Crystal  Symmetry  System  Method  Result
Cu₃GaAl₂Se₆  C2  -  PET-OMAD-S (machine-learned potential)  incompressibility 69 GPa
MgTi₄O₈(001) surface  F4̄3m  4.2 Å slab  DFT-LDA  DOS near EF (about ±0.2 eV) 0.465 states/eV per atom